Simulation summary

Q: What does r2SCAN give for Ti$_4$AlC$_2$As (P-6m2) (remark: metallic, and in good metals electrons carry most of the heat)?
A: The electronic thermal conductivity LσT at 300 K (Wiedemann–Franz) is 22 W m-1 K-1, the bulk modulus divided by modulus of rigidity is 1.72, the longitudinal sound velocity is 7.59 km/s, the transverse wave speed c$_T$ is 4.34 km/s, the v$_m$ is 4.82 km/s, the T$_D$ is 601 K and the minimum lattice contribution to the thermal conductivity is 1.6 W m-1 K-1.

Task: estimate the r2SCAN result for ScCu$_2$Al (Fm-3m) (remark: metallic, and in good metals electrons carry most of the heat).
Answer: electronic thermal conductivity LσT at 300 K (Wiedemann–Franz) 54 W m-1 K-1, bulk modulus divided by modulus of rigidity 2.08, longitudinal sound velocity 5.87 km/s, transverse wave speed c$_T$ 3.17 km/s, v$_m$ 3.54 km/s, T$_D$ 432 K and minimum lattice contribution to the thermal conductivity 1.1 W m-1 K-1

Task: estimate the r2SCAN result for Sc$_4$Ir$_3$ (R-3m) (remark: metallic, and in good metals electrons carry most of the heat).
Answer: electronic thermal conductivity LσT at 300 K (Wiedemann–Franz) 30 W m-1 K-1, bulk modulus divided by modulus of rigidity 2.60, longitudinal sound velocity 4.63 km/s, transverse wave speed c$_T$ 2.33 km/s, v$_m$ 2.62 km/s, T$_D$ 294 K and minimum lattice contribution to the thermal conductivity 0.74 W m-1 K-1

Task: estimate the r2SCAN result for LiCo$_2$Ge (Fm-3m) (remark: metallic, and in good metals electrons carry most of the heat).
Answer: electronic thermal conductivity LσT at 300 K (Wiedemann–Franz) 170 W m-1 K-1, bulk modulus divided by modulus of rigidity 1.24, longitudinal sound velocity 5.96 km/s, transverse wave speed c$_T$ 3.72 km/s, v$_m$ 4.09 km/s, T$_D$ 552 K and minimum lattice contribution to the thermal conductivity 1.5 W m-1 K-1

Task: estimate the r2SCAN result for rock-salt ErP (remark: metallic, and in good metals electrons carry most of the heat).
Answer: electronic thermal conductivity LσT at 300 K (Wiedemann–Franz) 26 W m-1 K-1, bulk modulus divided by modulus of rigidity 1.37, longitudinal sound velocity 5.00 km/s, transverse wave speed c$_T$ 3.04 km/s, v$_m$ 3.36 km/s, T$_D$ 357 K and minimum lattice contribution to the thermal conductivity 0.79 W m-1 K-1

Task: estimate the r2SCAN result for LaCu$_2$GeSi (I4mm) (remark: metallic, and in good metals electrons carry most of the heat).
Answer: electronic thermal conductivity LσT at 300 K (Wiedemann–Franz) 51 W m-1 K-1, bulk modulus divided by modulus of rigidity 1.64, longitudinal sound velocity 5.30 km/s, transverse wave speed c$_T$ 3.07 km/s, v$_m$ 3.41 km/s, T$_D$ 391 K and minimum lattice contribution to the thermal conductivity 0.94 W m-1 K-1

Q: What does r2SCAN give for SrNiSiN (P4/nmm) (remark: metallic, and in good metals electrons carry most of the heat)?
A: The electronic thermal conductivity LσT at 300 K (Wiedemann–Franz) is 16 W m-1 K-1, the bulk modulus divided by modulus of rigidity is 2.12, the longitudinal sound velocity is 5.97 km/s, the transverse wave speed c$_T$ is 3.22 km/s, the v$_m$ is 3.59 km/s, the T$_D$ is 429 K and the minimum lattice contribution to the thermal conductivity is 1.1 W m-1 K-1.

Task: estimate the r2SCAN result for ScMnSi (P-62m) (remark: metallic, and in good metals electrons carry most of the heat).
Answer: electronic thermal conductivity at 300 K from the Wiedemann–Franz law (PBEsol) 5.2 W m-1 K-1, bulk modulus divided by modulus of rigidity 1.31, longitudinal sound velocity 6.76 km/s, transverse wave speed c$_T$ 4.16 km/s, v$_m$ 4.59 km/s, T$_D$ 537 K and minimum lattice contribution to the thermal conductivity 1.3 W m-1 K-1

Q: What does r2SCAN give for Pd$_2$Si (R-3m) (remark: metallic, and in good metals electrons carry most of the heat)?
A: The electronic thermal conductivity LσT at 300 K (Wiedemann–Franz) is 100 W m-1 K-1, the bulk modulus divided by modulus of rigidity is 2.86, the longitudinal sound velocity is 5.11 km/s, the transverse wave speed c$_T$ is 2.50 km/s, the v$_m$ is 2.81 km/s, the T$_D$ is 340 K and the minimum lattice contribution to the thermal conductivity is 0.93 W m-1 K-1.
Measurements on Pd2Si (P-62m) find a Debye temperature of 337 K (calorimetric, low-temperature specific heat).

Task: estimate the r2SCAN result for TiTa$_2$Mo$_6$ (P-31m) (remark: metallic, and in good metals electrons carry most of the heat).
Answer: electronic thermal conductivity LσT at 300 K (Wiedemann–Franz) 92 W m-1 K-1, bulk modulus divided by modulus of rigidity 2.60, longitudinal sound velocity 5.63 km/s, transverse wave speed c$_T$ 2.84 km/s, v$_m$ 3.19 km/s, T$_D$ 376 K and minimum lattice contribution to the thermal conductivity 0.99 W m-1 K-1

Task: estimate the r2SCAN result for TaRhZn2 (P4mm) (remark: metallic, and in good metals electrons carry most of the heat).
Answer: electronic thermal conductivity LσT at 300 K (Wiedemann–Franz) 16 W m-1 K-1, bulk modulus divided by modulus of rigidity 2.24, longitudinal sound velocity 4.65 km/s, transverse wave speed c$_T$ 2.46 km/s, v$_m$ 2.75 km/s, T$_D$ 333 K and minimum lattice contribution to the thermal conductivity 0.88 W m-1 K-1

Task: estimate the r2SCAN result for NdNiSn (Pnma) (remark: metallic, and in good metals electrons carry most of the heat).
Answer: electronic thermal conductivity LσT at 300 K (Wiedemann–Franz) 9.4 W m-1 K-1, bulk modulus divided by modulus of rigidity 2.42, longitudinal sound velocity 4.00 km/s, transverse wave speed c$_T$ 2.06 km/s, v$_m$ 2.31 km/s, T$_D$ 247 K and minimum lattice contribution to the thermal conductivity 0.58 W m-1 K-1

Task: estimate the r2SCAN result for Mg5In2 (Ibam) (remark: metallic, and in good metals electrons carry most of the heat).
Answer: electronic thermal conductivity LσT at 300 K (Wiedemann–Franz) 47 W m-1 K-1, bulk modulus divided by modulus of rigidity 2.17, longitudinal sound velocity 4.46 km/s, transverse wave speed c$_T$ 2.38 km/s, v$_m$ 2.66 km/s, T$_D$ 279 K and minimum lattice contribution to the thermal conductivity 0.64 W m-1 K-1

Q: What does r2SCAN give for Sc$_3$NiRu$_2$ (Cmmm) (remark: metallic, and in good metals electrons carry most of the heat)?
A: The electronic thermal conductivity LσT at 300 K (Wiedemann–Franz) is 110 W m-1 K-1, the bulk modulus divided by modulus of rigidity is 2.20, the longitudinal sound velocity is 5.74 km/s, the transverse wave speed c$_T$ is 3.06 km/s, the v$_m$ is 3.42 km/s, the T$_D$ is 403 K and the minimum lattice contribution to the thermal conductivity is 1.0 W m-1 K-1.

Q: What does r2SCAN give for LiSmCu$_2$P$_2$ (P-3m1) (remark: metallic, and in good metals electrons carry most of the heat)?
A: The electronic thermal conductivity LσT at 300 K (Wiedemann–Franz) is 22 W m-1 K-1, the bulk modulus divided by modulus of rigidity is 1.57, the longitudinal sound velocity is 5.36 km/s, the transverse wave speed c$_T$ is 3.15 km/s, the v$_m$ is 3.49 km/s, the T$_D$ is 418 K and the minimum lattice contribution to the thermal conductivity is 1.1 W m-1 K-1.

Q: What does r2SCAN give for V$_4$GaAlN$_2$ (P-6m2) (remark: metallic, and in good metals electrons carry most of the heat)?
A: The electronic thermal conductivity LσT at 300 K (Wiedemann–Franz) is 25 W m-1 K-1, the bulk modulus divided by modulus of rigidity is 1.30, the longitudinal sound velocity is 7.48 km/s, the transverse wave speed c$_T$ is 4.61 km/s, the v$_m$ is 5.08 km/s, the T$_D$ is 668 K and the minimum lattice contribution to the thermal conductivity is 1.8 W m-1 K-1.